First-principles data

Calculations on a single molybdenum atom supported on bare m-WO₃(001) (adsorption only, no surface reaction) with r²SCAN+rVV10 (remark: this method missed its lab check; an atom lies within the surface; rests on an intact structure that is metastable against reacting with the surface) yield a binding energy against the free atom (positive if bound) of 4.58 eV.